Simulation summary

compound	system	functional	remark	⁷¹Ga NMR quadrupolar coupling parameter C_Q [MHz]
amorphous In-Ga-O with In:Ga = 1:5	Ga atom (bonded to 4 O at 1.80 to 1.89 Å), non-defective cell, melt-quench realization 3	r2SCAN with semicore states	such values missed their lab check; a learned potential made the glass	19.1